DFT results

Formula & Symmetry & Case & Theory & Remark & Defect formation energy [eV] \\
\hline
Sr₂Ag₃In₄Sn & P4̄m2 & neutral Sr-on-In antisite defect (site 1 of 3), 30-atom cell, from the pure elements & r²SCAN & - & 0.79 \\
TiSn2PtSe8 & P2/m & neutral Se vacancy (next to 1 Sn and 2 Ti), 24-atom cell, from the pure elements & rev-vdW-DF2 & doubtful: it includes the strain energy of another functional's geometry & 1.27 \\